At the PET-OMAD-S (machine-learned potential) level, SnGeSe2 (P4/mmm, No. 123) shows an elastic tensor component C44 of 14.02 GPa, a ν_VRH of 0.312, a longitudinal wave speed cL in a polycrystal of 4.040 km/s, a shear sound speed (polycrystalline) of 2.110 km/s and a θD from elastic constants of 243.9 K.

According to SevenNet-l3i5 (machine-learned potential), Mg3PdNi8 (P-4m2, No. 115) has an elastic tensor component C44 of 68.39 GPa.